Computed values

interstitial O solute at the asymmetric θ-CuAl2 grain boundary with boundary planes (-5 -3 4) and (-3 2 1) and misorientation angle 31°, site ranked 1 of 88 from the most stable by a learned potential, 0.91 solute atoms per nm² by r²SCAN (remark: not checked against measurements) => segregation energy from its most stable site in bulk CuAl2 (negative if bound) -0.32 eV
Cr single atom on pristine GaS monolayer, free-standing, where it lands by r²SCAN+rVV10 (remark: this method missed its lab check) => distance from the sheet's mid-plane 2.96 Å
amorphous In-Zn oxide (In:Zn = 1:5), O atom (bonded to 1 In and 3 Zn; 3.15 Å from the defect) at interstitial H (charge -1; as H on metal; nearest metals Zn at 1.6 Å, Zn at 1.7 Å, Zn at 2.4 Å, Zn at 2.6 Å and Zn at 3.1 Å) by HSE06 on r²SCAN geometries (remark: such values missed their lab check; a learned potential made the glass; usually not the lowest form at this charge) => quadrupole coupling C_Q of ¹⁷O 2.34 MHz
hcp Ru(0001) / Lu-terminated C15 Al2Lu(111) junction, listed from the bottom up, matched at 4:1 surface cells, strained by up to 0.4%, close-packed rows parallel by r²SCAN (remark: an idealized interface) => interlayer spacing (between the lower Ru and the upper Al2Lu) 0.94 Å, shortest Ru-Al distance (between the lower Ru and the upper Al2Lu) 2.55 Å, shortest Ru-Lu distance (between the lower Ru and the upper Al2Lu) 2.87 Å
Rb2Zn5Sb4 in Cmcm, r2SCAN structure, axes b < a < c by LAK + Boltzmann transport with a constant relaxation time (remark: the same calculation in r2SCAN missed its lab check on Hall coefficients for a constant mean free path; without dispersion, so weakly bound layers or chains may lie too far apart; its Fermi surface is small, so slight doping could change this greatly; it has a gap, or nearly one, in some functional, so may be no metal; a component's sign depends on the scattering that is assumed; so anisotropic that a polycrystal's value can lie far from the mean) => ordinary weak-field Hall coefficient at 295 K (negative if electron-like) (field along a) -4980 ×10⁻¹⁰ m³/C, ordinary weak-field Hall coefficient at 295 K (negative if electron-like) (field along b) -3640 ×10⁻¹⁰ m³/C, ordinary weak-field Hall coefficient at 295 K (negative if electron-like) (field along c) -3200 ×10⁻¹⁰ m³/C, ordinary weak-field Hall coefficient at 295 K (negative if electron-like) (averaged over directions) -3940 ×10⁻¹⁰ m³/C
atomic N adsorbed on fluorinated rutile TiO2(110), with 5.2 terminal F and 5.2 bridging F per nm², coverage 0.87 per nm² by RPBE-D3//r²SCAN+rVV10 (remark: not checked against measurements; depends on the slab's thickness; the surface is metastable, as it has a lower form) => adsorption energy (negative if bound) -0.30 eV, adsorption energy (against half a free N2 molecule) 4.76 eV
amorphous oxide with a metal composition of In:Ga:Zn = 2:1:1, O atom (bonded to 3 In and 1 Zn; to 3 In without the defect; 3.48 Å from the defect) at interstitial H (charge -1; as a hydroxyl; nearest metals Zn at 2.5 Å, Zn at 2.6 Å, Ga at 2.7 Å, In at 2.8 Å and Ga at 3.0 Å) by HSE06 on r²SCAN geometries (remark: such values missed their lab check; a learned potential made the glass; the structure isn't a minimum in HSE06; metals trap two of the electrons, and in HSE06 such forms are almost never as stable as charge +1; includes a lasting rearrangement of the glass; the sign means little, as η is near 1) => quadrupole coupling C_Q of ¹⁷O 3.51 MHz
aqueous [TiOF4]²⁻, distorted square pyramidal, singlet by ωB97M-V/SMD//B3LYP-D4 with no outer waters => HOMO energy -10.432 eV, LUMO energy (may be a diffuse state) 0.978 eV, continuum solvation energy -882.7 kJ/mol, dipole moment (about the center of mass) 2.40 D